First-principles data

We ran PBEsol on SrMgAsBr (P4/nmm, #129) and found that its hole effective mass m$_{h}$* harmonically averaged over directions is 1.062 mₑ, its Hill shear modulus is 15.82 GPa, its VRH-averaged elastic modulus E is 41.39 GPa, its elastic constant C$_{11}$ is 65.10 GPa and its elastic constant C$_{12}$ is 28.20 GPa. When SrPbF$_{6}$ (strontium hexafluoroplumbate) (Fm$\bar{3}$m, #225) is calculated with PBEsol (remark: doubtful), the hole effective mass m$_{h}$* harmonically averaged over directions is 5.629 mₑ. When MgAl$_{2}$Te$_{4}$ (R$\bar{3}$m, #166) is calculated with rev-vdW-DF2, the hole effective mass m$_{h}$* harmonically averaged over directions is 1.034 mₑ, the Hill shear modulus is 14.87 GPa, the VRH-averaged elastic modulus E is 37.78 GPa, the elastic constant C$_{11}$ is 63.34 GPa and the elastic constant C$_{12}$ is 25.01 GPa. When BaSr$_{4}$N$_{2}$S$_{2}$ (C2/m, #12) is calculated with PBEsol, the hole effective mass m$_{h}$* harmonically averaged over directions is 1.803 mₑ, the Hill shear modulus is 24.60 GPa, the VRH-averaged elastic modulus E is 63.59 GPa, the maximum phonon frequency at Γ (simulation cell) is 375.8 cm⁻¹, the energy relative to the composition-weighted average of Sr$_{5}$N$_{2}$S$_{2}$ and Ba$_{5}$N$_{2}$S$_{2}$ in their C2/m forms is 5.985 meV per atom and the VRH Poisson's ratio is 0.293. We ran LDA on Ga3Al2BP6 (P3m1) and found that its hole effective mass m$_{h}$* harmonically averaged over directions is 0.274 mₑ. When ordered CuAlS$_{1.5}$Te$_{0.5}$ (C2, #5) is calculated with mBJ, the hole effective mass m$_{h}$* harmonically averaged over directions is 0.814 mₑ. We ran AK13 on Rb$_{3}$NaCuI$_{5}$ (Imm2, #44) (remark: doubtful) and found that its hole effective mass m$_{h}$* harmonically averaged over directions is 1.504 mₑ. We ran TM on ordered Al$_{0.75}$Ga$_{0.25}$P$_{0.5}$Sb$_{0.5}$ (Pm, #6) and found that its hole effective mass m$_{h}$* harmonically averaged over directions is 0.307 mₑ and its energy relative to the composition-weighted average of Al$_{2}$PSb and Ga$_{2}$PSb in their Pmc21 forms is 0.434 meV per atom. When ordered MoSe$_{1.5}$Te$_{0.5}$ (P$\bar{6}$m2, #187) is calculated with PBEsol+SOC (remark: doubtful), the hole effective mass m$_{h}$* harmonically averaged over directions is 1.000 mₑ. We ran r2SCAN+D3(BJ) on ordered Si$_{0.75}$Ge$_{0.25}$S$_{1.5}$Se$_{0.5}$ (P1, #1) and found that its hole effective mass m$_{h}$* harmonically averaged over directions is 1.657 mₑ, its maximum phonon frequency at Γ (simulation cell) is 595.3 cm⁻¹ and its energy relative to the composition-weighted average of Si$_{2}$S$_{3}$Se and Ge$_{2}$S$_{3}$Se in their Cm forms is 2.919 meV per atom. We ran PBEsol on BaCaScTaO$_{6}$ (F$\bar{4}$3m, #216) (remark: doubtful) and found that its hole effective mass m$_{h}$* harmonically averaged over directions is 1.279 mₑ. We ran LDA on Sr2LaTaO6 (R-3) (remark: doubtful) and found that its hole effective mass m$_{h}$* harmonically averaged over directions is 3.090 mₑ. We ran PBEsol on BaGeTe2 (R-3m) and found that its hole effective mass m$_{h}$* harmonically averaged over directions is 0.408 mₑ, its Hill shear modulus is 23.16 GPa, its VRH-averaged elastic modulus E is 58.52 GPa, its elastic constant C$_{11}$ is 66.98 GPa and its elastic constant C$_{12}$ is 17.05 GPa. We ran r2SCAN on ordered In$_{0.125}$Ga$_{0.5}$Al$_{0.375}$As (R3m, #160) and found that its hole effective mass m$_{h}$* harmonically averaged over directions is 0.235 mₑ. When Ba$_{6}$S$_{5}$Te (C2/m, #12) is calculated with r2SCAN-L, the hole effective mass m$_{h}$* harmonically averaged over directions is 0.789 mₑ. We ran r2SCAN+rVV10 on CsRb$_{2}$TcO$_{4}$ (I$\bar{4}$, #82) (remark: doubtful: it relaxed to a cell whose proportions differ from the given one's by over 8%) and found that its hole effective mass m$_{h}$* harmonically averaged over directions is 4.641 mₑ. We ran r2SCAN on InAl$_{2}$NP$_{2}$ (Imm2, #44) (remark: doubtful) and found that its hole effective mass m$_{h}$* harmonically averaged over directions is 0.329 mₑ. We ran SCAN+rVV10 on SrGe2Cl6 (C2/m) (remark: doubtful) and found that its hole effective mass m$_{h}$* harmonically averaged over directions is 2.447 mₑ. We ran r2SCAN on Y2SnMoO8 (I-4) (remark: doubtful) and found that its hole effective mass m$_{h}$* harmonically averaged over directions is 2.828 mₑ. When BeZn5S4Se2 (P3m1) is calculated with PBEsol, the hole effective mass m$_{h}$* harmonically averaged over directions is 0.411 mₑ, the Hill shear modulus is 35.19 GPa, the VRH-averaged elastic modulus E is 91.44 GPa, the elastic constant C$_{11}$ is 124.8 GPa and the elastic constant C$_{12}$ is 56.06 GPa. We ran rev-vdW-DF2 on ordered Sr$_{0.5}$Ca$_{0.5}$N$_{6}$ (F222, #22) (remark: doubtful) and found that its hole effective mass m$_{h}$* harmonically averaged over directions is 6.349 mₑ. When MgPbCdO2ICl (Cm) is calculated with MS-B86bl (remark: doubtful), the hole effective mass m$_{h}$* harmonically averaged over directions is 2.009 mₑ. We ran PBEsol on BaSr2NiS2O2 (P1) (remark: doubtful: the gap is so narrow that the bands may be inverted) and found that its hole effective mass m$_{h}$* harmonically averaged over directions is 4.099 mₑ. When CsSr$_{2}$O$_{6}$I (R$\bar{3}$, #148) is calculated with PBEsol (remark: doubtful), the hole effective mass m$_{h}$* harmonically averaged over directions is 3.165 mₑ.